Relaxed structures from a DFT study of Ir(CH2CCH2) adsorbed on Si-terminated IrSi(011) (axes b < a < c) precovered with 16.5 Si per nm²

They can include metastable forms and reference structures, such as a clean host or a free molecule. Learned potentials proposed many of the starting structures, and made any amorphous part.

A slab (C3H4Ir49Si74), relaxed in rev-vdW-DF2 with the first 48 atoms held:
130
Lattice="13.176 0 0 -5.5698 11.9409 0 0 0 27.5" pbc="T T F"
Si 6.923 2.416 6
Si -0.296 2.818 6
Si 2.237 5.401 6
Si 8.194 5.803 6
Si -2.449 8.386 6
Si 3.507 8.788 6
Si 6.04 11.371 6
Si -1.179 11.774 6
Ir 0.398 0.6 6.788
Ir 4.62 2.107 6.788
Ir 8.888 3.585 6.788
Ir -0.066 5.092 6.788
Ir 4.201 6.571 6.788
Ir 8.423 8.078 6.788
Ir -0.485 9.556 6.788
Ir 3.737 11.063 6.788
Ir 6.696 0.194 7.05
Ir 10.963 1.672 7.05
Ir 2.009 3.179 7.05
Ir 6.277 4.657 7.05
Ir -2.677 6.164 7.05
Ir 1.59 7.643 7.05
Ir 5.812 9.15 7.05
Ir -3.096 10.628 7.05
Si 2.703 0.961 7.837
Si 8.66 1.364 7.837
Si 11.193 3.947 7.837
Si 3.973 4.349 7.837
Si 6.506 6.932 7.837
Si -0.713 7.334 7.837
Si 1.82 9.917 7.837
Si 7.777 10.319 7.837
Si 12.434 0.724 8.916
Si 5.215 1.126 8.916
Si 7.747 3.709 8.916
Si 0.528 4.111 8.916
Si 3.061 6.694 8.916
Si 9.018 7.096 8.916
Si -1.625 9.68 8.916
Si 4.331 10.082 8.916
Ir 10.131 0.415 9.704
Ir 1.222 1.894 9.704
Ir 5.444 3.401 9.704
Ir 9.712 4.879 9.704
Ir 0.758 6.386 9.704
Ir 5.025 7.864 9.704
Ir -3.929 9.371 9.704
Ir 0.339 10.849 9.704
Ir 3.325 0.018 9.998
Ir 7.537 1.509 9.998
Ir -1.35 3.005 10.003
Ir 2.833 4.498 9.963
Ir 7.106 5.974 9.992
Ir -1.837 7.478 9.968
Ir 2.445 8.973 10.031
Ir 6.627 10.437 9.973
Si 3.474 2.319 10.697
Si 9.551 2.653 10.677
Si -1.174 5.278 10.738
Si 0.16 8.611 10.719
Si -4.556 11.613 10.667
Si 4.803 5.649 10.775
Si 7.294 8.237 10.773
Si 2.619 11.241 10.752
Si 0.137 2.028 11.839
Si 6.026 2.384 11.813
Si 8.565 4.991 11.822
Si -3.337 8.391 11.794
Si -0.766 10.972 11.809
Si 5.152 11.383 11.825
Si 1.377 5.45 11.852
Si 3.911 8 11.866
Ir 6.282 4.67 12.642
Ir -2.672 6.173 12.612
Ir -3.064 10.685 12.588
Ir 6.713 0.204 12.673
Ir 4.059 1.224 12.746
Ir 11.029 1.714 12.66
Ir 8.302 2.684 12.705
Ir 2.035 3.244 12.716
Ir 7.449 11.671 12.72
Ir 1.576 7.703 12.75
Ir -1.079 8.701 12.797
Ir 5.867 9.202 12.776
Ir -0.601 4.255 12.873
Ir 7.939 7.265 12.95
Ir 3.196 10.219 12.942
Ir 3.656 5.789 12.957
Si 9.066 0.599 13.609
Si 1.78 0.912 13.595
Si 4.396 3.463 13.571
Si 10.267 3.892 13.579
Si -0.331 6.51 13.627
Si 8.289 9.55 13.631
Si 0.866 9.911 13.609
Si 5.717 6.843 13.692
Si -2.148 10.017 14.632
Si 9.454 6.24 14.825
Si 4.423 9.116 14.754
Si 11.645 0.921 14.857
Si 0.929 3.359 14.917
Si 6.311 0.177 15.044
Si 6.415 4.2 15.049
Si 6.286 10.527 14.966
Si 2.858 4.593 15.11
Si -2.015 7.759 15.122
Si 3.969 1.135 15.186
Si 8.364 2.815 15.17
Si 1.458 7.694 15.204
Si 3.679 6.876 15.261
Si -0.964 4.547 15.404
Si 7.601 7.415 15.553
Si 2.961 10.841 15.567
Si 0.745 1.187 15.737
Si 8.153 9.653 16.023
Si 9.523 0.942 16.105
Si 9.958 4.327 16.104
Si 0.877 9.862 16.14
Si 4.488 3.24 16.194
Si 5.769 6.191 16.298
Si -0.342 6.636 16.312
Ir -1.22 11.113 16.403
Si -3.608 11.41 16.879
C -1.913 10.416 18.278
H -0.61 8.755 18.646
C -3.139 11.201 18.704
C -1.452 9.363 18.977
H 2.699 0.258 19.09
H -3.819 10.697 19.409
H -1.913 9.085 19.933

A slab (C3H4Ir49Si74), relaxed in rev-vdW-DF2 with the first 48 atoms held:
130
Lattice="13.176 0 0 -5.5698 11.9409 0 0 0 27.5" pbc="T T F"
Si 6.923 2.416 6
Si -0.296 2.818 6
Si 2.237 5.401 6
Si 8.194 5.803 6
Si -2.449 8.386 6
Si 3.507 8.788 6
Si 6.04 11.371 6
Si -1.179 11.774 6
Ir 0.398 0.6 6.788
Ir 4.62 2.107 6.788
Ir 8.888 3.585 6.788
Ir -0.066 5.092 6.788
Ir 4.201 6.571 6.788
Ir 8.423 8.078 6.788
Ir -0.485 9.556 6.788
Ir 3.737 11.063 6.788
Ir 6.696 0.194 7.05
Ir 10.963 1.672 7.05
Ir 2.009 3.179 7.05
Ir 6.277 4.657 7.05
Ir -2.677 6.164 7.05
Ir 1.59 7.643 7.05
Ir 5.812 9.15 7.05
Ir -3.096 10.628 7.05
Si 2.703 0.961 7.837
Si 8.66 1.364 7.837
Si 11.193 3.947 7.837
Si 3.973 4.349 7.837
Si 6.506 6.932 7.837
Si -0.713 7.334 7.837
Si 1.82 9.917 7.837
Si 7.777 10.319 7.837
Si 12.434 0.724 8.916
Si 5.215 1.126 8.916
Si 7.747 3.709 8.916
Si 0.528 4.111 8.916
Si 3.061 6.694 8.916
Si 9.018 7.096 8.916
Si -1.625 9.68 8.916
Si 4.331 10.082 8.916
Ir 10.131 0.415 9.704
Ir 1.222 1.894 9.704
Ir 5.444 3.401 9.704
Ir 9.712 4.879 9.704
Ir 0.758 6.386 9.704
Ir 5.025 7.864 9.704
Ir -3.929 9.371 9.704
Ir 0.339 10.849 9.704
Ir 3.326 0.021 9.996
Ir 7.534 1.504 9.998
Ir -1.352 3.003 10.007
Ir 2.834 4.498 9.966
Ir 7.108 5.974 9.992
Ir -1.839 7.475 9.967
Ir 2.446 8.974 10.02
Ir 6.624 10.434 9.972
Si 3.481 2.317 10.693
Si 9.547 2.65 10.681
Si -1.178 5.277 10.738
Si 0.164 8.615 10.705
Si -4.554 11.61 10.66
Si 4.805 5.65 10.769
Si 7.289 8.237 10.775
Si 2.61 11.24 10.762
Si 0.126 2.006 11.836
Si 6.024 2.375 11.816
Si 8.567 4.982 11.824
Si 1.375 5.432 11.844
Si -3.346 8.376 11.787
Si -0.764 10.971 11.812
Si 5.143 11.38 11.826
Si 3.912 8.003 11.863
Ir 6.279 4.664 12.637
Ir -2.67 6.175 12.629
Ir -3.071 10.664 12.572
Ir 6.7 0.2 12.708
Ir 11.031 1.704 12.679
Ir 8.302 2.676 12.71
Ir 2.02 3.22 12.698
Ir 1.574 7.691 12.724
Ir 7.441 11.646 12.705
Ir 4.048 1.216 12.755
Ir -1.074 8.697 12.768
Ir 5.86 9.195 12.79
Ir -0.605 4.244 12.864
Ir 3.654 5.784 12.946
Ir 7.93 7.253 12.949
Ir 3.192 10.22 12.951
Si 9.067 0.591 13.626
Si 1.771 0.881 13.589
Si 4.39 3.467 13.561
Si 10.266 3.874 13.588
Si -0.325 6.495 13.607
Si 8.299 9.535 13.64
Si 0.865 9.893 13.603
Si 5.706 6.842 13.688
Si -2.143 9.968 14.618
Si 9.399 6.157 14.827
Si 4.41 9.13 14.771
Si 11.673 0.91 14.869
Si 0.954 3.387 14.903
Si 6.427 4.212 15.04
Si -2.078 7.684 15.011
Si 6.294 10.519 14.964
Si 6.349 0.155 15.095
Si 2.876 4.619 15.111
Si 4.009 1.16 15.177
Si 8.348 2.776 15.18
Si 1.43 7.675 15.177
Si 3.668 6.886 15.258
Si -0.967 4.529 15.399
Si 7.583 7.369 15.549
Si 2.921 10.844 15.594
Si 0.777 1.22 15.74
Si 8.124 9.606 16.049
Si 9.539 0.92 16.111
Si 9.958 4.272 16.115
Si 0.81 9.821 16.123
Si 4.5 3.255 16.165
Si 5.751 6.171 16.323
Si -0.394 6.642 16.276
Ir -1.217 11.101 16.418
Si -3.677 11.38 16.792
H -2.558 8.977 17.885
C -1.91 9.818 18.148
C -2.446 11.153 18.21
H 3.777 1.294 18.417
C 4.058 0.243 18.505
H -1.057 9.568 18.784
H 4.896 0.021 19.17

A slab (C3H4Ir49Si74), relaxed in rev-vdW-DF2 with the first 48 atoms held:
130
Lattice="13.176 0 0 -5.5698 11.9409 0 0 0 27.5" pbc="T T F"
Si 6.923 2.416 6
Si -0.296 2.818 6
Si 2.237 5.401 6
Si 8.194 5.803 6
Si -2.449 8.386 6
Si 3.507 8.788 6
Si 6.04 11.371 6
Si -1.179 11.774 6
Ir 0.398 0.6 6.788
Ir 4.62 2.107 6.788
Ir 8.888 3.585 6.788
Ir -0.066 5.092 6.788
Ir 4.201 6.571 6.788
Ir 8.423 8.078 6.788
Ir -0.485 9.556 6.788
Ir 3.737 11.063 6.788
Ir 6.696 0.194 7.05
Ir 10.963 1.672 7.05
Ir 2.009 3.179 7.05
Ir 6.277 4.657 7.05
Ir -2.677 6.164 7.05
Ir 1.59 7.643 7.05
Ir 5.812 9.15 7.05
Ir -3.096 10.628 7.05
Si 2.703 0.961 7.837
Si 8.66 1.364 7.837
Si 11.193 3.947 7.837
Si 3.973 4.349 7.837
Si 6.506 6.932 7.837
Si -0.713 7.334 7.837
Si 1.82 9.917 7.837
Si 7.777 10.319 7.837
Si 12.434 0.724 8.916
Si 5.215 1.126 8.916
Si 7.747 3.709 8.916
Si 0.528 4.111 8.916
Si 3.061 6.694 8.916
Si 9.018 7.096 8.916
Si -1.625 9.68 8.916
Si 4.331 10.082 8.916
Ir 10.131 0.415 9.704
Ir 1.222 1.894 9.704
Ir 5.444 3.401 9.704
Ir 9.712 4.879 9.704
Ir 0.758 6.386 9.704
Ir 5.025 7.864 9.704
Ir -3.929 9.371 9.704
Ir 0.339 10.849 9.704
Ir 3.325 0.018 9.998
Ir 7.537 1.509 9.998
Ir -1.35 3.005 10.003
Ir 2.833 4.499 9.963
Ir 7.106 5.974 9.992
Ir -1.837 7.478 9.968
Ir 2.445 8.973 10.031
Ir 6.627 10.437 9.973
Si 3.474 2.319 10.697
Si 9.55 2.653 10.677
Si -1.174 5.278 10.738
Si 0.16 8.611 10.719
Si -4.555 11.613 10.667
Si 4.803 5.648 10.775
Si 7.294 8.237 10.772
Si 2.618 11.241 10.752
Si 0.137 2.028 11.839
Si 6.026 2.384 11.813
Si 8.565 4.99 11.822
Si -3.337 8.39 11.794
Si -0.766 10.971 11.809
Si 5.151 11.383 11.825
Si 1.376 5.45 11.852
Si 3.911 8 11.866
Ir 6.281 4.669 12.643
Ir -2.672 6.173 12.611
Ir -3.064 10.684 12.589
Ir 6.713 0.204 12.674
Ir 4.059 1.223 12.744
Ir 11.029 1.714 12.66
Ir 8.301 2.684 12.704
Ir 2.034 3.243 12.715
Ir 7.449 11.67 12.719
Ir 1.576 7.703 12.75
Ir -1.079 8.7 12.797
Ir 5.866 9.201 12.777
Ir -0.601 4.254 12.873
Ir 7.939 7.264 12.949
Ir 3.195 10.219 12.942
Ir 3.655 5.789 12.957
Si 9.066 0.599 13.609
Si 1.78 0.911 13.595
Si 4.396 3.463 13.571
Si 10.267 3.891 13.579
Si -0.331 6.51 13.627
Si 8.288 9.549 13.63
Si 0.866 9.911 13.61
Si 5.716 6.842 13.692
Si -2.151 10.015 14.633
Si 9.454 6.239 14.824
Si 4.423 9.115 14.755
Si 11.645 0.92 14.857
Si 0.929 3.36 14.916
Si 6.312 0.176 15.045
Si 6.414 4.198 15.049
Si 6.287 10.526 14.966
Si 2.859 4.594 15.11
Si -2.015 7.758 15.123
Si 3.967 1.135 15.184
Si 8.365 2.814 15.169
Si 1.458 7.692 15.204
Si 3.68 6.876 15.261
Si -0.965 4.547 15.403
Si 7.602 7.414 15.552
Si 2.96 10.84 15.566
Si 0.745 1.188 15.737
Si 8.155 9.652 16.022
Si 9.523 0.941 16.104
Si 9.957 4.326 16.104
Si 0.877 9.86 16.14
Si 4.488 3.238 16.193
Si 5.771 6.19 16.297
Si -0.342 6.635 16.313
Ir -1.219 11.113 16.401
Si -3.607 11.411 16.877
C -1.913 10.414 18.274
H -0.613 8.749 18.644
C -3.138 11.199 18.701
C -1.454 9.36 18.973
H 2.702 0.255 19.088
H -3.817 10.695 19.405
H -1.916 9.084 19.93

A slab (Ir48Si74), relaxed in rev-vdW-DF2 with the first 48 atoms held:
122
Lattice="13.176 0 0 -5.5698 11.9409 0 0 0 27.5" pbc="T T F"
Si 6.923 2.416 6
Si -0.296 2.818 6
Si 2.237 5.401 6
Si 8.194 5.803 6
Si -2.449 8.386 6
Si 3.507 8.788 6
Si 6.04 11.371 6
Si -1.179 11.774 6
Ir 0.398 0.6 6.788
Ir 4.62 2.107 6.788
Ir 8.888 3.585 6.788
Ir -0.066 5.092 6.788
Ir 4.201 6.571 6.788
Ir 8.423 8.078 6.788
Ir -0.485 9.556 6.788
Ir 3.737 11.063 6.788
Ir 6.696 0.194 7.05
Ir 10.963 1.672 7.05
Ir 2.009 3.179 7.05
Ir 6.277 4.657 7.05
Ir -2.677 6.164 7.05
Ir 1.59 7.643 7.05
Ir 5.812 9.15 7.05
Ir -3.096 10.628 7.05
Si 2.703 0.961 7.837
Si 8.66 1.364 7.837
Si 11.193 3.947 7.837
Si 3.973 4.349 7.837
Si 6.506 6.932 7.837
Si -0.713 7.334 7.837
Si 1.82 9.917 7.837
Si 7.777 10.319 7.837
Si 12.434 0.724 8.916
Si 5.215 1.126 8.916
Si 7.747 3.709 8.916
Si 0.528 4.111 8.916
Si 3.061 6.694 8.916
Si 9.018 7.096 8.916
Si -1.625 9.68 8.916
Si 4.331 10.082 8.916
Ir 10.131 0.415 9.704
Ir 1.222 1.894 9.704
Ir 5.444 3.401 9.704
Ir 9.712 4.879 9.704
Ir 0.758 6.386 9.704
Ir 5.025 7.864 9.704
Ir -3.929 9.371 9.704
Ir 0.339 10.849 9.704
Ir 3.314 0.005 10.027
Ir 7.535 1.51 9.981
Ir -1.352 2.996 9.998
Ir 2.83 4.494 9.959
Ir 7.105 5.97 9.984
Ir -1.842 7.485 9.955
Ir 2.441 8.962 10.013
Ir 6.634 10.454 9.967
Si 3.476 2.31 10.7
Si 9.546 2.642 10.671
Si -1.154 5.269 10.706
Si 7.298 8.247 10.708
Si 0.166 8.6 10.703
Si 2.624 11.239 10.715
Si -4.55 11.598 10.726
Si 4.792 5.646 10.754
Si 0.112 2.014 11.838
Si 6.004 2.353 11.808
Si 8.531 4.947 11.803
Si 3.864 7.962 11.842
Si -3.361 8.395 11.803
Si -0.856 10.903 11.835
Si 5.126 11.379 11.821
Si 1.36 5.426 11.858
Ir -2.7 6.111 12.492
Ir 6.683 0.149 12.566
Ir 6.253 4.653 12.58
Ir 10.986 1.709 12.662
Ir 8.266 2.666 12.687
Ir 2.046 3.214 12.691
Ir 1.55 7.683 12.721
Ir -1.14 8.632 12.729
Ir 5.822 9.167 12.66
Ir -3.125 10.653 12.702
Ir 4.055 1.184 12.755
Ir 7.906 7.222 12.827
Ir 7.416 11.693 12.778
Ir -0.604 4.226 12.853
Ir 3.634 5.766 12.93
Ir 3.154 10.178 12.882
Si 8.996 0.562 13.572
Si 1.779 0.912 13.622
Si 4.401 3.451 13.58
Si 10.255 3.906 13.556
Si -0.384 6.513 13.599
Si 5.689 6.827 13.646
Si 8.155 9.489 13.603
Si 0.779 9.861 13.596
Si 9.631 6.457 14.745
Si 4.425 9.115 14.68
Si 6.267 0.071 14.941
Si 11.505 0.876 14.853
Si 0.878 3.429 14.856
Si 6.298 10.485 14.944
Si 6.442 4.293 15
Si 8.399 2.933 15.133
Si 2.866 4.59 15.139
Si -1.929 8.168 15.079
Si -3.07 10.199 15.104
Si 4.251 1.26 15.204
Si 3.644 6.885 15.216
Si 1.453 7.78 15.168
Si -0.971 4.688 15.399
Si 7.615 7.458 15.372
Si 2.898 10.794 15.517
Si 0.537 1.31 15.72
Si 9.384 0.939 16.059
Si 9.945 4.5 16.054
Si 4.607 3.34 16.178
Si 5.806 6.277 16.182
Si 8.044 9.578 16.214
Si 0.735 9.914 16.163
Si -0.393 6.813 16.273
Si 2.498 0.223 16.386
